Calculated properties

1. an isolated pair of neutral Ru and Tl atoms, lowest electronic state found, spin-unrestricted: scalar-relativistic ωB97M-V (remark: unlike r2SCAN's) 2M_S at R = 1.8 Å 1, 2M_S at R = 2 Å 1
2. an isolated pair of neutral S and Pt atoms, lowest electronic state found, spin-unrestricted: scalar-relativistic r2SCAN 2M_S at R = 1.3 Å 2, 2M_S at R = 1.4 Å 2, 2M_S at R = 1.5 Å 2, 2M_S at R = 1.6 Å 2, 2M_S at R = 1.8 Å 2, 2M_S at R = 2 Å 2
3. two-atom system of uncharged Be and O in free space, lowest electronic state found, spin-unrestricted: scalar-relativistic r2SCAN (remark: spin-contaminated, so the true ground state's may differ) 2M_S at R = 0.07 Å 0.00, 2M_S at R = 0.1 Å 0.00, 2M_S at R = 0.125 Å 0.00, 2M_S at R = 0.15 Å 0.00, 2M_S at R = 0.6 Å 0.00, 2M_S at R = 0.7 Å 0.00
4. two-atom system of uncharged C and Hf in free space, lowest electronic state found, spin-unrestricted: scalar-relativistic r2SCAN (remark: spin-contaminated, so the true ground state's may differ) 2M_S at R = 0.25 Å 0.00, 2M_S at R = 0.3 Å 0.00, 2M_S at R = 0.35 Å 0.00, 2M_S at R = 0.6 Å 0.00, 2M_S at R = 1.2 Å 0.00
5. an isolated pair of neutral S and Ca atoms, lowest electronic state found, spin-unrestricted: scalar-relativistic CCSD(T) (remark: unlike r2SCAN's) 2M_S at R = 0.7 Å 2, 2M_S at R = 1.1 Å 0.00
6. an isolated pair of neutral Ti and W atoms, lowest electronic state found, spin-unrestricted: scalar-relativistic r2SCAN (remark: spin-contaminated, so the true ground state's may differ) 2M_S at R = 1.8 Å 0.00
7. two-atom system of uncharged Ne and Sb in free space, lowest electronic state found, spin-unrestricted: scalar-relativistic LDA (remark: unlike r2SCAN's) 2M_S at R = 2 Å 1
8. two-atom system of uncharged Ne and Cd in free space, lowest electronic state found, spin-unrestricted: scalar-relativistic r2SCAN 2M_S at R = 1.1 Å 0.00, 2M_S at R = 1.2 Å 0.00, 2M_S at R = 1.3 Å 0.00, 2M_S at R = 1.4 Å 0.00, 2M_S at R = 1.5 Å 0.00, 2M_S at R = 1.6 Å 0.00
9. Ta + Ta system (two neutral atoms in free space), lowest electronic state found, spin-unrestricted: scalar-relativistic ωB97M-V (remark: unlike r2SCAN's) 2M_S at R = 0.45 Å 4, 2M_S at R = 1.8 Å 2, 2M_S at R = 2 Å 2
10. two-atom system of uncharged Sr and Y in free space, lowest electronic state found, spin-unrestricted: scalar-relativistic r2SCAN 2M_S at R = 2.2 Å 3, 2M_S at R = 2.4 Å 3
11. an isolated pair of neutral Cr and Ni atoms, lowest electronic state found, spin-unrestricted: scalar-relativistic r2SCAN 2M_S at R = 1.2 Å 4, 2M_S at R = 1.3 Å 4, 2M_S at R = 1.4 Å 4, 2M_S at R = 1.5 Å 4, 2M_S at R = 1.6 Å 4
12. two-atom system of uncharged Au and Hg in free space, lowest electronic state found, spin-unrestricted: scalar-relativistic ωB97M-V (remark: unlike r2SCAN's) 2M_S at R = 0.45 Å 3
13. Na + Na system (two neutral atoms in free space), lowest electronic state found, spin-unrestricted: scalar-relativistic r2SCAN 2M_S at R = 0.9 Å 0.00, 2M_S at R = 1 Å 0.00, 2M_S at R = 1.1 Å 0.00, 2M_S at R = 1.2 Å 0.00, 2M_S at R = 1.3 Å 0.00, 2M_S at R = 1.4 Å 0.00
14. two-atom system of uncharged Mg and Ga in free space, lowest electronic state found, spin-unrestricted: scalar-relativistic r2SCAN 2M_S at R = 0.2 Å 1, 2M_S at R = 0.25 Å 1, 2M_S at R = 0.3 Å 1, 2M_S at R = 0.35 Å 1, 2M_S at R = 0.4 Å 1, 2M_S at R = 0.45 Å 1
15. two-atom system of uncharged Ru and Cd in free space, lowest electronic state found, spin-unrestricted: scalar-relativistic PBE0 (remark: unlike r2SCAN's) 2M_S at R = 1.6 Å 0.00, 2M_S at R = 2.2 Å 2
16. two-atom system of uncharged Al and Tc in free space, lowest electronic state found, spin-unrestricted: scalar-relativistic r2SCAN 2M_S at R = 0.5 Å 0.00, 2M_S at R = 0.6 Å 0.00, 2M_S at R = 0.9 Å 0.00, 2M_S at R = 1 Å 0.00, 2M_S at R = 1.1 Å 0.00, 2M_S at R = 1.2 Å 2